Computed values

Q: What does r2SCAN+rVV10 give for an unsupported 16-cation-layer Hf0.5Zr0.5O2 (110) slab cleaved from the monoclinic P21/c phase (Hf and Zr alternating from plane to plane, clean and uncapped) (remark: not checked against measurements)?
A: The mean bond length in cation layer 13 (counted from the face with the higher vacuum level) is 2.132 Å, the mean bond length in cation layer 14 (counted from the face with the higher vacuum level) is 2.126 Å, the mean bond length in cation layer 15 (counted from the face with the higher vacuum level) is 2.130 Å and the mean bond length in cation layer 16 (counted from the face with the higher vacuum level) is 2.072 Å.